Q: What does TASK give for a Si vacancy with added 2 H near the interface of HfO2/SiO2 on Si(001) (3.0 Å below the upper SiO₂/Si(001) interface (interface 1), in the Si) (remark: one site in one model; one charge is only metastable; the same calculation in HSE06 missed its lab check)?
A: The thermodynamic charge-state transition energy (+1/0) from the top of the silicon valence band is -0.27 eV and the thermodynamic charge-state transition energy (-1/-2) from the top of the silicon valence band is 1.45 eV.

Q: What does TASK give for interstitial H near the interface of Si3N4 on Si(111) (3.1 Å into the amorphous Si3N4 from interface 2, bonded to 2 Si at charge +1, bonded to 1 Si at charge -1) (remark: one site in one model; a metastable level in HSE06; the H stays a proton, with its electrons on the stack's own atoms; not converged with the cell's size; its depth differs with its charge; the same calculation in HSE06 missed its lab check)?
A: The thermodynamic charge-state transition energy (0/-1) from the top of the silicon valence band is 0.30 eV.

Q: What does HSE06 give for interstitial H near the interfaces of the Si(001)/SiO₂/ZrO₂ stack (0.7 Å into a-SiO₂ from interface 2 (first SiO₂-ZrO₂ interface), bonded to 1 O for q = +1, to 1 Zr for q = -1) (remark: one site in one model; one charge is only metastable; the H stays a proton, with its electrons on the stack's own atoms; its depth differs with its charge; this method missed its lab check)?
A: The thermodynamic charge-state transition energy (0/-1) from the top of the silicon valence band is -1.34 eV, the E_CBM(Si) − ε(0/-1) is 2.47 eV, the (0/-1) charge transition level above the a-SiO₂ VBM is 2.18 eV, the E_C − E_t (0/-1, a-SiO₂) is 5.29 eV, the (0/-1) charge transition level above the a-ZrO₂ VBM is 1.75 eV and the E_C − E_t (0/-1, a-ZrO₂) is 3.31 eV.

Task: estimate the TASK result for O interstitial near the Si(001) interface with Si₂N₂O (amorphous Si₂N₂O layer, 4.4 Å away from interface 1, bonded to 2 silicon atom(s) when the charge is 0 and 3 when it is -2) (remark: one site in one model; one charge is only metastable; includes a wider rearrangement of the stack; not converged with the cell's size; the same calculation in HSE06 missed its lab check).
Answer: thermodynamic charge-state transition energy (0/-2) from the top of the silicon valence band 1.05 eV

Q: What does HSE06 give for interstitial H near the interface of pseudomorphic Ge on Si(001) (4.1 Å into Si from interface 1, 2 Si bonds at q = +1, 1 Si bonds at q = -1) (remark: one site in one model; one charge is only metastable; its depth differs with its charge; this method missed its lab check)?
A: The thermodynamic charge-state transition energy (+1/-1) from the top of the silicon valence band is 0.79 eV and the E_CBM(Si) − ε(+1/-1) is 0.34 eV.

Task: estimate the TASK result for W on Si's site near the interface of SiO2 on Si(001) (model 3) (a-SiO₂ side, 1.4 Å from interface 2, site with 4 O nearest neighbors) (remark: one site in one model; the same calculation in HSE06 missed its lab check).
Answer: thermodynamic charge-state transition energy (+1/0) from the top of the silicon valence band 0.13 eV

Q: What does r2SCAN give for a Si vacancy with added H near the interface of HfO2 on Si(001) (3.1 Å into the Si from interface 1, the upper (001) face of Si against HfO2) (remark: one site in one model; the passivant doesn't stay bonded at the defect; includes a wider rearrangement of the stack; its rebonding leaves an atom further out short of a bond; the defect moves or rebonds away from this site; its depth differs with its charge; the same calculation in HSE06 missed its lab check)?
A: The thermodynamic charge-state transition energy (+3/+2) from the top of the silicon valence band is 0.29 eV.

Task: estimate the TASK result for a Si vacancy near the interface of Al2O3 on Si(001) (8.6 Å into the Si from interface 1, the upper (001) face of Si against Al2O3, at a site bonded to 4 Si) (remark: one site in one model; the defect moves or rebonds away from this site; the same calculation in HSE06 missed its lab check).
Answer: thermodynamic charge-state transition energy (-1/-2) from the top of the silicon valence band 0.92 eV